Calculated properties

When a Ge vacancy with added 4 H near the interface of pseudomorphic Si0.5Ge0.5 on Si(001) (3.5 Å from interface 1 on the Si₀.₅Ge₀.₅ side) is calculated with HSE06 (remark: one site in one model), the total spin moment in charge state 0 is 0.00 Bohr magnetons.

When Cl/NiAl(110) (single adatom, bare surface) is calculated with transition-state theory on rev-vdW-DF2 with r²SCAN+rVV10's prefactor (remark: the same calculation in r2SCAN+rVV10 missed its lab check on barriers; only a scale, as the barrier is under 3 kT), the surface-diffusion hop rate per path, second-lowest-barrier direction, 250 °C is 2.9e+11 s⁻¹ and the surface-diffusion hop rate per path, second-lowest-barrier direction, 400 °C is 5.1e+11 s⁻¹.

When N_O at the 180° domain wall on (010) in polar orthorhombic HfO₂ (space group Pca2_1) (with the tetragonal pattern kept and the polar layers in register, at -2% biaxial strain across the polar axis, charge -1, defect at (0.25, 0.75, 0.25) of the non-polar parent's cell, 3-fold O site, one defect per 52 Å² of wall) is calculated with r²SCAN+rVV10 (remark: not checked against measurements; the wall slides freely from some places; the wall is held partway through a step, so it depends on the defects' spacing; uncorrected for its images' field, which can attract the wall), the defect binding energy at the domain wall, where positive values favour binding is 0.355 eV.

When a Ga atom (with a share of the trapped electrons; neighbours O at 1.84, 1.92 and 1.93 Å; nearest metal In at 2.60 Å; 3.58 Å from the defect) at interstitial H (charge -1; as a hydroxyl; nearest metals Ga at 2.4 Å, Ga at 2.5 Å, Ga at 2.6 Å, Ga at 2.6 Å and In at 2.8 Å) in amorphous In-Ga oxide (In:Ga = 1:2) is calculated with LAK ΔSCF on r²SCAN geometries (remark: not checked against measurements; a learned potential made the glass; metals trap two of the electrons, and in HSE06 such forms are almost never as stable as charge +1; includes a lasting rearrangement of the glass; without the cell's charged background, about 0.2 eV higher per unit of positive charge), the Ga 2p core-level binding energy shift relative to the Ga average in the defect-free film is -0.66 eV.